Within r2SCAN meta-GGA, AuSbO4 (P21/c) is found to have a mass per unit volume of 9.19 g cm⁻³ and an atomisation energy per atom of 3.77 eV atom⁻¹.